crystal	space group	case	theory	result
Ge2SbAlTe5	P3m1, no. 156	ordered, space group P3m1, 20% unlike pairs	rev-vdW-DF2	unit-cell parameter a 4.185 angstrom; lattice parameter c 16.86 angstrom; theoretical density 6.053 g cm⁻³; mean nearest-neighbour distance 2.911 angstrom
SrInNiO4	Pnma, no. 62	-	PBE+U	unit-cell parameter a 6.473 angstrom; b 5.780 angstrom; lattice parameter c 12.25 angstrom